Q: What does rev-vdW-DF2 give for ZrTi₃ (0001) (P6₃/mmc) (4.7 Å film)?
A: The average DOS within approximately ±0.2 eV of the Fermi level is 1.594 states/eV per atom.

Task: estimate the r²SCAN result for the (110) surface of CoNiGeSi (Pmm2) (6.7 Å film).
Answer: average DOS within approximately ±0.2 eV of the Fermi level 0.651 states/eV per atom

Task: estimate the GGA-PBEsol result for CdNiSe₂ (R3m).
Answer: average DOS within approximately ±0.2 eV of the Fermi level 0.878 states/eV per atom, average Fermi velocity 3.134 10⁵ m/s, spin polarization around the Fermi energy -25.42 % and maximum site-projected spin moment 0.569 μB

Task: estimate the GGA-PBE result for a film with its surfaces parallel to the (110) planes of TaTiRu₂ (about 9 Å thick).
Answer: average DOS within approximately ±0.2 eV of the Fermi level 0.732 states/eV per atom

Q: What does GGA-PBEsol give for MgLu₂Ga (110) (Fm3̄m) (5.0 Å film)?
A: The average DOS within approximately ±0.2 eV of the Fermi level is 0.948 states/eV per atom.

Q: What does optB88-vdW give for Ta₃Ge₄Si₂ (C2)?
A: The average DOS within approximately ±0.2 eV of the Fermi level is 0.387 states/eV per atom.

Q: What does GGA-PBE give for TiNbRu₂ (110) (P4/mmm) (6.5 Å film) (remark: doubtful)?
A: The average DOS within approximately ±0.2 eV of the Fermi level is 0.770 states/eV per atom.

Q: What does GGA-PBEsol give for a film with its surfaces parallel to the (110) planes of niobium carbide (NbC) (about 13 Å thick, with Ti for the outermost Nb)?
A: The average DOS within approximately ±0.2 eV of the Fermi level is 0.396 states/eV per atom.

Task: estimate the GGA-PBE result for MnP-type nickel monosilicide (001) (8.3 Å film).
Answer: average DOS within approximately ±0.2 eV of the Fermi level 0.435 states/eV per atom

Q: What does rSCAN give for WAlAs (I4mm)?
A: The average DOS within approximately ±0.2 eV of the Fermi level is 0.121 states/eV per atom.

Q: What does r²SCAN+D3(BJ) give for Sc₂Ta₂GaAs (110) (F222) (9.1 Å film) (remark: doubtful: the average over energy may be far from the value at the Fermi level itself, and can even change the other way)?
A: The average DOS within approximately ±0.2 eV of the Fermi level is 0.542 states/eV per atom.

Q: What does r²SCAN give for rock-salt InP (Fm-3m)?
A: The average DOS within approximately ±0.2 eV of the Fermi level is 0.495 states/eV per atom and the average Fermi velocity is 7.052 10⁵ m/s.

Task: estimate the GGA-PBEsol result for the (010) surface of HfCoNiSi2 (C2/m) (3.7 Å film).
Answer: average DOS within approximately ±0.2 eV of the Fermi level 0.598 states/eV per atom

Q: What does DFT-LDA give for the (001) surface of indium (In) (Cmce) (10.1 Å film) (remark: doubtful)?
A: The average DOS within approximately ±0.2 eV of the Fermi level is 0.470 states/eV per atom.

Task: estimate the PBE+D3(BJ) result for a 2D sheet of Ca₂FeO₃Cl (P4/nmm) (2 layers).
Answer: average DOS within approximately ±0.2 eV of the Fermi level 0.363 states/eV per atom, spin polarization around the Fermi energy -71.30 % and maximum site-projected spin moment 3.434 μB

Q: What does GGA-PBE give for HfVN2 (P-6m2)?
A: The average DOS within approximately ±0.2 eV of the Fermi level is 0.463 states/eV per atom and the average Fermi velocity is 3.158 10⁵ m/s.

Q: What does r²SCAN give for the (110) surface of YInN2 (P4/mmm) (4.8 Å film) (remark: doubtful)?
A: The average DOS within approximately ±0.2 eV of the Fermi level is 0.070 states/eV per atom.

Task: estimate the GGA-PBE result for cerium monosilicide (CeSi) (Pnma).
Answer: average DOS within approximately ±0.2 eV of the Fermi level 2.901 states/eV per atom, spin polarization around the Fermi energy 54.45 % and maximum site-projected spin moment 0.665 μB

Q: What does GGA-PBEsol give for MoCrC₂ (101̄0) (P3̄m1) (7.3 Å film) (remark: doubtful)?
A: The average DOS within approximately ±0.2 eV of the Fermi level is 0.523 states/eV per atom.

Task: estimate the GGA-PBE result for GaAl₂ (C2/m).
Answer: average DOS within approximately ±0.2 eV of the Fermi level 0.387 states/eV per atom

Q: What does GGA-PBEsol give for ε-AuSn₂ (001) (5.9 Å film) (remark: doubtful)?
A: The average DOS within approximately ±0.2 eV of the Fermi level is 0.332 states/eV per atom.

Q: What does GGA-PBEsol give for W₃Mo₂ (010) (Fmmm) (4.5 Å film)?
A: The average DOS within approximately ±0.2 eV of the Fermi level is 0.933 states/eV per atom.

Q: What does PBE+D3(BJ) give for Ba3Sr (Fm-3m)?
A: The average DOS within approximately ±0.2 eV of the Fermi level is 1.439 states/eV per atom and the average Fermi velocity is 2.655 10⁵ m/s.

Q: What does r²SCAN give for a 2D sheet of tungsten ditelluride (WTe₂) (Pmn2₁) (2 layers)?
A: The average DOS within approximately ±0.2 eV of the Fermi level is 0.154 states/eV per atom.

Q: What does GGA-PBEsol give for a (110) film of NiAl (about 8 Å thick, with Pt for the outermost Al)?
A: The average DOS within approximately ±0.2 eV of the Fermi level is 0.796 states/eV per atom.

Q: What does GGA-PBE give for GeSi₂C₂Sn (Cm)?
A: The average DOS within approximately ±0.2 eV of the Fermi level is 0.089 states/eV per atom.

Q: What does r²SCAN give for CaBi₂ (001) (Cmcm) (9.1 Å film) (remark: doubtful)?
A: The average DOS within approximately ±0.2 eV of the Fermi level is 0.486 states/eV per atom.

Task: estimate the GGA-PBE result for CuFeOSe (112̄0) (P3m1) (3.5 Å film) (remark: not the ground state).
Answer: average DOS within approximately ±0.2 eV of the Fermi level 0.959 states/eV per atom, spin polarization around the Fermi energy -15.17 % and maximum site-projected spin moment 2.857 μB

Q: What does DFT-LDA give for TiSSe (R3m) (remark: doubtful)?
A: The average DOS within approximately ±0.2 eV of the Fermi level is 0.390 states/eV per atom.

Q: What does AM05 give for TiVSi₄ (010) (Amm2) (5.2 Å film)?
A: The average DOS within approximately ±0.2 eV of the Fermi level is 0.729 states/eV per atom.

Q: What does GGA-PBEsol give for barium monosilicide (BaSi) (Cmcm)?
A: The average DOS within approximately ±0.2 eV of the Fermi level is 0.338 states/eV per atom.

Q: What does GGA-PBE give for R8 germanium (112̄0) (R3̄) (17.3 Å film, hydrogen-capped) (remark: doubtful)?
A: The average DOS within approximately ±0.2 eV of the Fermi level is 0.038 states/eV per atom.